DFT results

r²SCAN predicts that Ba5YO6 (C2/m) has a DOS at the Fermi level of 0.16 per eV per atom.

r²SCAN gives Zr₃Ti₄As₄ (Immm) a DOS at the Fermi level of 0.54 per eV per atom.